Simulation summary

[SG4] CaLaPTe (R3m) (remark: doubtful): average high-frequency dielectric constant = 10.37, directionally averaged long-wavelength refractive index = 3.220
[mTASK] Ag2HfS2Se (C2/m), +1% [010] uniaxial strain: calculated E_gap = 1.97 eV
[SOGGA] Ta-Co-Fe-Al compound Ta3Co7FeAl (P3m1): formation enthalpy = -0.29 eV per atom
[DFT-LDA] scandium gallium aluminum nitride (ScGa2AlN4) (Pm), +4.5% [100]/[010] shear strain (remark: doubtful): harmonic average of the effective mass of holes over crystal directions = 0.738 mₑ
[PET-OMat-S (machine-learned potential)] indium gold antimonide (InAu2Sb3) (Imm2): average volume per atom = 28.9 Å³/atom
[r2SCAN meta-GGA] KCuF6 (R-3): formation enthalpy = -1.63 eV per atom
[DFT (PBEsol)] zirconium gallium boride (Zr2GaB) (R-3m), (11-20)-plane biaxial strain: -0.5%: electronic density of states near the Fermi level (within about 0.2 eV) = 0.454 states/eV per atom, mean Fermi speed = 4.686 10⁵ m/s, strain energy Es = 0.624 meV atom⁻¹, mean in-plane stress (negative in compression) = -1.119 GPa
[PET-OMat-S (machine-learned potential)] Ag-Ni-Sn compound AgNi3Sn3 (Cm): lowest optical-branch frequency at the BZ center (negative for an imaginary mode) = 77.65 1/cm